TaPd in P4/nmm, biaxial ε∥ = -1.5%, (001) plane by DFT (PBEsol) → density of electronic states g(E) within roughly 0.2 eV on either side of the Fermi level 0.536 states/eV per atom, ⟨vF⟩ 4.567 10⁵ m/s, E_strain 7.790 meV/atom, average in-plane normal stress (+ tensile, − compressive) -4.796 GPa
Fe6IrSi in R-3m by r²SCAN+rVV10 → density of electronic states g(E) within roughly 0.2 eV on either side of the Fermi level 0.633 states/eV per atom, spin polarisation of the electronic states near the Fermi level -37.43 %, maximum atom-resolved spin moment 2.883 μB